Calculated properties

Q: What does r²SCAN give for VLi4N3 [Ibca, No. 73]?
A: The V–N nearest-neighbor distance is 1.76 Å and the Li–N nearest-neighbor distance is 1.97 Å.

Task: estimate the r²SCAN result for WTi3 [Cmcm, No. 63].
Answer: Ti–W nearest-neighbor distance 2.69 Å and closest Ti–Ti contact distance 2.77 Å

Q: What does r2SCAN+rVV10 give for NpSc2Cs2Te6 [C2/m, No. 12]?
A: The Sc–Te nearest-neighbor distance is 2.94 Å, the Np–Te nearest-neighbor distance is 3.04 Å and the Cs–Te nearest-neighbor distance is 3.76 Å.

Q: What does r²SCAN give for Al2Pd5Sc [I4/mmm, No. 139]?
A: The Pd–Al nearest-neighbor distance is 2.55 Å and the Sc–Pd nearest-neighbor distance is 2.86 Å.

Q: What does r²SCAN give for VTiLa2S6 [P21/c, No. 14]?
A: The Ti–S nearest-neighbor distance is 2.41 Å, the V–S nearest-neighbor distance is 2.45 Å and the La–S nearest-neighbor distance is 2.87 Å.

Q: What does r²SCAN give for TiPdS2 [R-3m, No. 166]?
A: The Pd–S nearest-neighbor distance is 2.28 Å and the Ti–S nearest-neighbor distance is 2.42 Å.

Q: What does r2SCAN+rVV10 give for Bi2RuLa6 [P-62m, No. 189]?
A: The La–Ru nearest-neighbor distance is 2.95 Å and the La–Bi nearest-neighbor distance is 3.42 Å.

Q: What does r²SCAN give for Cd2Ag3Ba [P6/mmm, No. 191]?
A: The Ag–Cd nearest-neighbor distance is 2.89 Å and the Ba–Cd nearest-neighbor distance is 3.48 Å.

Task: estimate the r²SCAN result for PbHg2O6S [P-1, No. 2].
Answer: S–O nearest-neighbor distance 1.48 Å, Hg–O nearest-neighbor distance 2.01 Å and Pb–O nearest-neighbor distance 2.45 Å

Q: What does r2SCAN+rVV10 give for anti-Ruddlesden–Popper Bi2Ca4O?
A: The Ca–O nearest-neighbor distance is 2.36 Å and the Ca–Bi nearest-neighbor distance is 3.22 Å.

Q: What does r²SCAN give for Ru3NbZr2 [Cmmm, No. 65]?
A: The Nb–Ru nearest-neighbor distance is 2.74 Å and the Zr–Ru nearest-neighbor distance is 2.77 Å.

Task: estimate the r²SCAN result for OsCrPbO6 [P312, No. 149].
Answer: Os–O nearest-neighbor distance 1.90 Å, Cr–O nearest-neighbor distance 1.93 Å and Pb–O nearest-neighbor distance 2.51 Å